Calculated properties

* Ge(100)-(2×1), with one H on each dimer atom versus amorphous Si3N4 with 4.3 NH2 and 4.3 NH per nm², initial uptake of MoF6 with no inhibitor, p_precursor = 10 Pa: transition-state theory on optB88-vdW//r2SCAN+rVV10 (no better than guessing on published processes) (remark: r2SCAN+rVV10 missed its lab check on sticking probabilities; first steps on ideal surfaces, not a film's selectivity; one patch of a glass that a learned potential made; the limits are for a further step that takes 1 s or no time; the slab has a lower form; this approach missed its lab check on selectivity; uptake on H-terminated Ge may be too low) lower-limit uptake-rate ratio of hydrogen-passivated germanium to Si₃N₄ at 250 °C (log10 scale) -11.0, lower-limit uptake-rate ratio of hydrogen-passivated germanium to Si₃N₄ at 400 °C (log10 scale) -7.9, lower-limit uptake-rate ratio of hydrogen-passivated germanium to Si₃N₄ at 550 °C (log10 scale) -7.1, upper bound on log10 of the ratio of the uptake rate on H-terminated Ge to that on Si₃N₄ at 250 °C -6.3, upper bound on log10 of the ratio of the uptake rate on H-terminated Ge to that on Si₃N₄ at 400 °C -4.3, upper bound on log10 of the ratio of the uptake rate on H-terminated Ge to that on Si₃N₄ at 550 °C -3.1